Simulation summary

Compound; System; Theory; Remark; Result
clean Si(001)-2x1 with its in-plane lattice constant changed by +1.5%; reaction PH3(g) → PH2* + H* (dissociative adsorption) at the two atoms of one dimer (bare Si and bare Si), 2.44 nm² cell; transition-state theory on rev-vdW-DF2//r2SCAN+rVV10; r2SCAN+rVV10 missed its lab check on barriers; "log10 of the gas-surface reaction rate in s⁻¹ per free site at a reactant gas pressure of 1 Torr and 800 °C 4.5; log10 of the gas-surface reaction rate in s⁻¹ per free site at a reactant gas pressure of 1 Torr and 1000 °C 4.2; log₁₀ of the first-order rate constant for reaction from the adsorbed state, in s⁻¹, at 400 °C 8.3; log₁₀ of the first-order rate constant for reaction from the adsorbed state, in s⁻¹, at 600 °C 9.3; log₁₀ of the first-order rate constant for reaction from the adsorbed state, in s⁻¹, at 800 °C 9.9; log₁₀ of the first-order rate constant for reaction from the adsorbed state, in s⁻¹, at 1000 °C 10.3"
α-quartz SiO2(0001) slab at a geminal hydroxyl coverage of 9.7 OH/nm²; etch step (*O)2SiF2 + SF4(g) → (*O)SiF3 + *OSF3 (SF4 breaking the Si-O back bond), 1.44 nm² cell; transition-state theory on HSE06-D3(BJ)//r2SCAN+rVV10 with a ωB97M-V cluster correction; r2SCAN+rVV10 missed its lab check on barriers; "log₁₀[r(1 Torr, 25 °C)/s⁻¹] for reaction from the gas phase (r per free site) -34.6; log₁₀[r(1 Torr, 250 °C)/s⁻¹] for reaction from the gas phase (r per free site) -19.8; log₁₀[r(1 Torr, 600 °C)/s⁻¹] for reaction from the gas phase (r per free site) -11.8; base-10 logarithm of the first-order rate constant in s⁻¹ for reaction of the adsorbed reactant at 25 °C -30.7; base-10 logarithm of the first-order rate constant in s⁻¹ for reaction of the adsorbed reactant at 250 °C -12.9; base-10 logarithm of the first-order rate constant in s⁻¹ for reaction of the adsorbed reactant at 600 °C -3.4"
Si0.5Ge0.5(100)-(2×1) with one H per dimer atom; etch step (*Si)2(*SiH)GeH + HF(g) → (*Si)(*SiH)GeHF + *SiH (HF breaking the Ge-Si back bond), at a site where one Ge atom starts bonded to H at 1.54, Si at 2.40, Si at 2.41, Si at 2.44 Å, 1.22 nm² cell; transition-state theory on rev-vdW-DF2//r2SCAN+rVV10; "r2SCAN+rVV10 missed its lab check on barriers; a lower path may exist; one random arrangement of the alloy"; "log10 of the rate of passing over the activation barrier in s⁻¹ per available site, gas reactant at 1 Torr, 25 °C -21.1; log10 of the rate of passing over the activation barrier in s⁻¹ per available site, gas reactant at 1 Torr, 250 °C -10.6; log10 of the rate of passing over the activation barrier in s⁻¹ per available site, gas reactant at 1 Torr, 600 °C -5.0; log10 of the first-order rate constant in s⁻¹ for reaction of the adsorbed reactant at 25 °C -14.8; log10 of the first-order rate constant in s⁻¹ for reaction of the adsorbed reactant at 250 °C -3.3"